Simulation summary

| crystal | space group | system | theory | result |
|---|---|---|---|---|
| CdAl2O4 | P21/m | +1% biaxial strain in the (001) plane | r2SCAN meta-GGA | longest Cd–X distance (X = first-shell neighbor) 2.632 Å; strain along the (001) plane normal -0.344 % |
| CSe<sub>2</sub> | No. 62 | - | TASK | computed E<sub>gap</sub> 3.26 eV |
| InZr<sub>6</sub>Hf | No. 38 | +1.6% uniaxial strain along [001] | r2SCAN+SOC | electronic DOS in a window of about ±0.4 eV centered on the Fermi energy 1.167 states/eV per atom |
| Ag2Zn2AlGaSe6 | P1 | - | DD-RSH-CAM+SOC | computed E<sub>gap</sub> 1.71 eV |